Computed values

Q: What does GGA-PBEsol give for 27R-SiC (space group R3m)?
A: The ΔHf is -0.3 eV atom⁻¹.
Experiment gives SiC (phase not stated) a formation enthalpy of -65.3 kJ/mol (298 K, marked uncertain).

Task: estimate the SCAN result for trigonal TaHfCN (space group P3m1, No. 156) (remark: doubtful: it includes the strain energy of another functional's geometry).
Answer: ΔHf -0.8 eV atom⁻¹

Task: estimate the SevenNet-l3i5 (machine-learned potential) result for orthorhombic SbTaO4 (space group Cmmm, No. 65).
Answer: ΔHf -2.0 eV atom⁻¹

Q: What does PET-OMat-S (machine-learned potential) give for monoclinic Sc2Sb2S3Te3 (space group Cm, No. 8)?
A: The ΔHf is -0.8 eV atom⁻¹.

Q: What does PET-OMat-S (machine-learned potential) give for GaAl5P3As3 (space group Cm)?
A: The ΔHf is -0.5 eV atom⁻¹.

Q: What does PET-OMAD-S (machine-learned potential) give for hexagonal tungsten mononitride (space group P63mc, No. 186) (started as P63mc)?
A: The ΔHf is -0.4 eV atom⁻¹.
As measured, WN (phase not stated) has a formation enthalpy of -24 kJ/mol.

Q: What does PET-MAD-S 1.6 (machine-learned potential) give for tetragonal MgAg2GeTe4 (space group I-4, No. 82)?
A: The ΔHf is -0.3 eV atom⁻¹.

Task: estimate the GGA-PBEsol result for monoclinic WSnGe2O8 (space group P2/m, No. 10).
Answer: ΔHf -1.8 eV atom⁻¹

Q: What does PBE+U give for tetragonal GdMo4Si2 (gadolinium molybdenum silicide) (space group P42/mnm, No. 136)?
A: The ΔHf is -0.2 eV atom⁻¹.

Q: What does PBE+D3(BJ) give for trigonal Al2B2N3Sb (space group P3m1, No. 156) (remark: doubtful)?
A: The ΔHf is -0.1 eV atom⁻¹.

Task: estimate the r²SCAN result for Ni4Hg3Sn3 (space group P2/m) (remark: doubtful: it includes the strain energy of another functional's geometry).
Answer: ΔHf 0.0 eV atom⁻¹

Task: estimate the revPBE result for Li2PbGeS4 (space group I-4) (remark: doubtful: it includes the strain energy of another functional's geometry).
Answer: ΔHf -0.7 eV atom⁻¹

Task: estimate the GGA-PBEsol result for HfNbO4 (space group Pmn21).
Answer: ΔHf -2.9 eV atom⁻¹

Q: What does MS2 give for tetragonal lead hafnate (space group P4mm, No. 99)?
A: The ΔHf is -2.7 eV atom⁻¹.

Task: estimate the r²SCAN result for trigonal GeZnO2 (space group P3m1, No. 156).
Answer: ΔHf -1.1 eV atom⁻¹

Q: What does PET-OMAD-S (machine-learned potential) give for monoclinic W2TaSi3 (tungsten tantalum silicide) (space group Cm, No. 8)?
A: The ΔHf is -0.3 eV atom⁻¹.

Task: estimate the GGA-PBE result for orthorhombic zinc aluminate (space group Pnma, No. 62).
Answer: ΔHf -2.5 eV atom⁻¹
Experimentally, ZnAl2O4 (Fd-3m) has a formation enthalpy of -2071 kJ/mol (298 K).

Q: What does PET-MAD-S 1.6 (machine-learned potential) give for rhombohedral Hf5CN4 (space group R-3m, No. 166)?
A: The ΔHf is -1.8 eV atom⁻¹.

Q: What does DFT-LDA give for Ni4AgCuSn2 (space group R-3m) (remark: doubtful: it includes the strain energy of another functional's geometry)?
A: The ΔHf is -0.1 eV atom⁻¹.

Task: estimate the GGA-PBE result for monoclinic Si3C2Ge (space group Pm, No. 6).
Answer: ΔHf 0.2 eV atom⁻¹

Q: What does PET-OMat-S (machine-learned potential) give for orthorhombic intermetallic Ni3Co3Sn2 (space group Pmm2, No. 25)?
A: The ΔHf is 0.0 eV atom⁻¹.

Task: estimate the SevenNet-0 (machine-learned potential) result for tetragonal LaYSc2O6 (lanthanum yttrium scandium oxide) (space group P4/mmm, No. 123).
Answer: ΔHf -3.2 eV atom⁻¹

Task: estimate the DFT-LDA result for hexagonal intermetallic HfZr3 (space group P-6m2, No. 187).
Answer: ΔHf 0.0 eV atom⁻¹

Task: estimate the GGA-PBE result for rhombohedral Er2Fe17C3 (erbium iron carbide) (space group R-3m, No. 166).
Answer: ΔHf -0.1 eV atom⁻¹

Q: What does LAK give for tetragonal Ga2S2Te (space group I4/mmm, No. 139) (remark: doubtful: it includes the strain energy of another functional's geometry)?
A: The ΔHf is 0.1 eV atom⁻¹.

Q: What does GGA-PBEsol give for trigonal LuCuAsI (space group P3m1, No. 156)?
A: The ΔHf is -0.6 eV atom⁻¹.

Task: estimate the SevenNet-0 (machine-learned potential) result for MgZnGa4O8 (space group F-43m).
Answer: ΔHf -2.0 eV atom⁻¹

Task: estimate the GGA-PBE result for triclinic MgCdZn2O4 (magnesium cadmium zinc oxide) (space group P1, No. 1) (remark: doubtful: it relaxed to a cell whose proportions differ from the given one's by over 8%).
Answer: ΔHf -1.6 eV atom⁻¹

Task: estimate the GGA-PBEsol result for monoclinic La2LuScO6 (lanthanum lutetium scandium oxide) (space group Pm, No. 6).
Answer: ΔHf -3.5 eV atom⁻¹

Q: What does r²SCAN give for tetragonal CaPbZr2O6 (calcium lead zirconium oxide) (space group P4/mmm, No. 123) (remark: doubtful: it includes the strain energy of another functional's geometry)?
A: The ΔHf is -3.1 eV atom⁻¹.

Task: estimate the rev-vdW-DF2 result for orthorhombic InCuO (indium copper oxide) (space group Pma2, No. 28).
Answer: ΔHf -0.6 eV atom⁻¹

Task: estimate the rVV10 result for MoSi2C3 (space group P3m1).
Answer: ΔHf 0.1 eV atom⁻¹